Computed values

PET-OMat-S (machine-learned potential) gives NbTaLi₂S₆ [R3, No. 146] (ε_biax = -2% in the (0001) plane) an energy relative to the unstrained cell of 4.506 meV/atom and a mean in-plane stress, positive in tension of -1.813 GPa.
SevenNet-l3i5 (machine-learned potential) predicts that Au₃Pd [C2/m, No. 12] (ε_biax = +1.6% in the (100) plane) has an energy relative to the unstrained cell of 3.712 meV/atom and a mean in-plane stress, positive in tension of 2.056 GPa.
PBE+D3 gives SnSiC2 [P-4m2] (+1.5% biaxial strain in the (110) plane) (remark: doubtful) an energy relative to the unstrained cell of 5.500 meV/atom and a mean in-plane stress, positive in tension of 4.429 GPa.
r2SCAN meta-GGA gives Sn5Se2Te3 [R-3m] (+1.2% uniaxial strain along [0001]) an energy relative to the unstrained cell of 0.590 meV/atom and a uniaxial stress, positive in tension of 0.557 GPa.